DFT results

RPBE//r²SCAN+rVV10 gives the etch step (*O)2SiF2 + H2(g) → (*O)SiHF2 + *OH (H2 breaking the Si-O back bond; once the site has reacted with 1 HF) on OH-terminated SiO2(101) (α-cristobalite, single silanols, 4.9 OH nm⁻²) (1.63 nm² surface cell) (remark: r2SCAN+rVV10 missed its lab check on barriers) an activation barrier relative to the adsorbed reactants of 2.47 eV, a saddle-point energy relative to the separated-reactant asymptote of 2.48 eV and a reverse barrier of 1.47 eV.
HSE06-D3(BJ)//r²SCAN+rVV10 gives the reaction C (adatom) + Si (top layer) → C (top layer) + Si (adatom) (an adatom's exchange into the top layer) on clean Si0.75Ge0.25(001)-(2×1) surface of a layer commensurate with the silicon lattice (−1.0% in-plane strain) (2.36 nm² surface cell) (remark: not checked against measurements; one random arrangement of the alloy) a forward reaction barrier, Ea,fwd of 0.97 eV and a reverse barrier of 1.26 eV.